Calculated properties

## gaseous TiF4(PMe3), name: tetrafluoro(trimethylphosphine)titanium
ωB97M-V//ωB97X-D3(BJ) results
P 3p contribution to the orbital from which the electron is removed in vertical ionisation: 51 %
F 2p contribution to the orbital from which the electron is removed in vertical ionisation: 12 %
C 2p contribution to the orbital from which the electron is removed in vertical ionisation: 10 %
H 1s contribution to the orbital from which the electron is removed in vertical ionisation: 9 %
P 3s contribution to the orbital from which the electron is removed in vertical ionisation: 7 %
Ti 3d contribution to the orbital from which the electron is removed in vertical ionisation: 6 %

## gaseous PMe2(OSiMe3), name: dimethyl(trimethylsiloxy)phosphine
ωB97M-V//ωB97X-D3(BJ) results
P 3p contribution to the orbital from which the electron is removed in vertical ionisation: 52 %
O 2p contribution to the orbital from which the electron is removed in vertical ionisation: 15 %
P 3s contribution to the orbital from which the electron is removed in vertical ionisation: 13 %
C 2p contribution to the orbital from which the electron is removed in vertical ionisation: 9 %
H 1s contribution to the orbital from which the electron is removed in vertical ionisation: 7 %
root-mean-square (RMS) radius of the orbital from which the electron is removed in vertical ionization: 1.7 Å

## gaseous PHMe2, name: dimethylphosphine
ωB97M-V//ωB97X-D3(BJ) results
P 3p contribution to the orbital from which the electron is removed in vertical ionisation: 68 %
P 3s contribution to the orbital from which the electron is removed in vertical ionisation: 14 %
H 1s contribution to the orbital from which the electron is removed in vertical ionisation: 10 %
C 2p contribution to the orbital from which the electron is removed in vertical ionisation: 7 %
root-mean-square (RMS) radius of the orbital from which the electron is removed in vertical ionization: 1.6 Å

## gaseous HfF4(PMe3), name: tetrafluoro(trimethylphosphine)hafnium
ωB97M-V//ωB97X-D3(BJ) results
P 3p contribution to the orbital from which the electron is removed in vertical ionisation: 52 %
C 2p contribution to the orbital from which the electron is removed in vertical ionisation: 10 %
F 2p contribution to the orbital from which the electron is removed in vertical ionisation: 10 %
H 1s contribution to the orbital from which the electron is removed in vertical ionisation: 10 %
P 3s contribution to the orbital from which the electron is removed in vertical ionisation: 7 %
Hf 5d contribution to the orbital from which the electron is removed in vertical ionisation: 4 %